Calculated properties

According to SevenNet-l3i5+D3(BJ) (machine-learned potential), orthorhombic InAlBP₃ in Imm2, orthorhombic (remark: doubtful: it relaxed to a cell whose proportions differ from the given one's by over 8%) has a bulk modulus of 90 GPa. According to DFT (LDA), an indium atom occupying a bismuth lattice site (InBi) (next to 2 S and 4 Te) in triclinic Bi₂Sb₄STe₈ in P1, triclinic (1 out of 4) (remark: doubtful: it includes the strain energy of another functional's geometry) has a substitution energy of 0.00 eV. At the DFT (r2SCAN) level, a (112̄0)-oriented hexagonal NbCu₂ surface in P6/mmm, hexagonal (10.6 Å thick film) shows a density of states within about 0.2 eV of the Fermi level of 0.736 states/eV per atom. At the DFT (r2SCAN) level, a (110)-oriented L10 FeNi surface (10.5 Å thick film) (remark: doubtful: it includes the strain energy of another functional's geometry) shows a surface energy of 2.54 J/m2.